We ran DFT-PBE on MnLaSi$_{2}$ (No. 63) and found that its theoretical density is 5.59 g cm⁻³, its formation energy ΔE$_{cp}$ relative to the most competing phases is 2 meV/atom, its energy of cohesion is 4.91 eV per atom and its total DOS at the Fermi energy is 0.34 per eV per atom.
When Ni$_{3}$Na$_{4}$F$_{12}$ (No. 148) is calculated with DFT-HSE06, the electronic band gap at the HSE06 level is 1.94 eV.
When ordered TiSe$_{0.5}$S$_{1.5}$ (No. 6) is calculated with r2SCAN+rVV10, the net magnetic moment μ is 0.00 μB per atom.
When FeMnLi$_{2}$O$_{4}$ (No. 10) is calculated with r2SCAN+U+V (U and V by linear response), the largest magnetic moment on any atom calculated with r2SCAN+U+V is 4.00 Bohr magnetons.
We ran PBEsol against the same mixture on ordered Ba$_{0.5}$Ca$_{0.5}$Cl$_{2}$ (No. 15) (compare: mixture) and found that its formation energy with respect to competing phases (PBEsol) is 10 meV/atom.
When NaGdHgO3 (P21/m) is calculated with DFT-r2SCAN, the K$_{0}$ is 50 GPa.
When Re$_{3}$GdB$_{2}$ (No. 191) is calculated with DFT-r2SCAN, the volume per atom is 13.9 Å^3/atom.
When KCu2VSe4 (Ama2) is calculated with DFT-r2SCAN, the heat of formation is -0.82 eV per atom.
When VAuS$_{2}$ (No. 194) is calculated with DFT-r2SCAN, the heat of formation is -0.83 eV per atom.
When KNiInF6 (P-31c) is calculated with r2SCAN+U (remark: the magnetic order is undecided), the net magnetic moment μ is 0.22 μB per atom.
In experiments on MnO2 (P42/mnm), the formation enthalpy is -124.2 kcal/mol, or -1.795 eV/atom (pyrolusite, 298 K). When pyrolusite (MnO$_{2}$) is calculated with r2SCAN+rVV10, the heat of formation is -2.08 eV per atom.
When HfNBr (No. 129) is calculated with r2SCAN+D4, the net magnetic moment μ is 0.00 μB per atom.
We ran DFT-PBE on Dy2PtAu3In2 (R3m) and found that its K$_{0}$ is 96 GPa.
We ran r2SCAN+rVV10 on AgNaI$_{2}$ (No. 122) and found that its volume per atom is 38.6 Å^3/atom.
When VNaTeO$_{6}$ (No. 143) is calculated with DFT-r2SCAN, the heat of formation is -1.78 eV per atom.
We ran DFT-HSE06 on Na$_2$TlGaSe$_4$ (I$\bar{4}$) and found that its computed minimum direct energy gap is 2.00 eV.